Calculated properties

* monoclinic Cs2O4Rb2Rh (No. 12): r²SCAN stiffness coefficient c11 47.0 GPa, stiffness coefficient c12 22.2 GPa, stiffness coefficient c13 26.4 GPa, stiffness coefficient c22 71.5 GPa, stiffness coefficient c23 15.8 GPa, stiffness coefficient c33 56.8 GPa
* monoclinic Ba2LaO6Zr (No. 12): r²SCAN stiffness coefficient c46 -7.4 GPa